We ran PBEsol on a neutral H interstitial defect (H<sub>i</sub>) in NbWMo<sub>2</sub> (P4/mmm) (vs. pure elements, 32 atoms/cell) and found that its energy of formation is 0.2 eV.
We ran MACE-MPA-0 (machine-learned potential) on Ni<sub>6</sub>InSn (P-6m2) and found that its K<sub>0</sub> is 158 GPa.
When Ta<sub>2</sub>Pd (Fmmm) is calculated with HSE06, the average DOS within approximately ±0.2 eV of the Fermi level is 0.645 states/eV per atom and the average electron speed at the Fermi level is 5.361 10⁵ m/s.
When a sheet of Ti2TeSe6 (C2/m) (2 layers) is calculated with HSE06+D3(BJ), the computed band gap is 0.7 eV.
When ZrNb5N6 (R32) is calculated with HSE06, the average DOS within approximately ±0.4 eV of the Fermi level is 0.233 states/eV per atom.
We ran MS0 on Ta<sub>2</sub>WCo<sub>12</sub> (I4/m) (remark: doubtful: it includes the strain energy of another functional's geometry) and found that its energy of mixing ΔE<sub>mix</sub> (reference states: TaCo<sub>4</sub> and WCo<sub>4</sub>, both in space group I4/m) is 3.015 meV/atom.
We ran MS1 on alpha′-Ag<sub>3</sub>In (remark: doubtful) and found that its average DOS within approximately ±0.4 eV of the Fermi level is 0.309 states/eV per atom.
We ran PBEsol on the (001) surface of Au2Pd3Sn2 (C2/m) (13.1 Å film) and found that its average DOS within approximately ±0.2 eV of the Fermi level is 0.381 states/eV per atom.
When the (11-20) surface of Nb2W3Mo4 (P-3m1) (6.7 Å film) is calculated with HSE06 (remark: doubtful: it includes the strain energy of another functional's geometry), the surface energy γ is 3.4 J/m2.
We ran r2SCAN on Si on the Ga site (SiGa) (site 2 of 3) in Ba<sub>2</sub>Au<sub>3</sub>Ga<sub>4</sub>Ge (C222) (1 in every 12 substituted) and found that its energy of substitution is 0.4 eV.
We ran AM05 on the (100) surface of CaAgCuSi2 (I-4m2) (4.1 Å film) and found that its computed band gap is 0.0 eV.
We ran PBEsol on Fe<sub>2</sub>Pt (Fd-3m) and found that its average DOS within approximately ±0.4 eV of the Fermi level is 0.870 states/eV per atom, its spin polarization near the Fermi level is -3.65 % and its largest atomic spin magnetic moment is 2.270 μ_B.
We ran optB86b-vdW on the (10-11) surface plane of AlB2-type magnesium diboride (8.5 Å thick film) (remark: doubtful: it includes the strain energy of another functional's geometry) and found that its surface energy γ is 2.1 J/m2.
When a neutral Sr vacancy defect (VSr) in SrCaCuGe<sub>2</sub>Si (Fmmm) (24-site supercell) is calculated with PBEsol, the average DOS within approximately ±0.4 eV of the Fermi level is 0.335 states/eV per atom.
We ran rMS-RPBEl on a neutral O interstitial in Ga6N5Sb (Pm) (24-atom cell) and found that its average DOS within approximately ±0.4 eV of the Fermi level is 0.094 states/eV per atom.
We ran r2SCAN on Sc<sub>3</sub>CAs (Cmcm) and found that its a is 3.566 angstrom, its unit-cell edge length b is 11.22 angstrom and its c is 8.657 angstrom.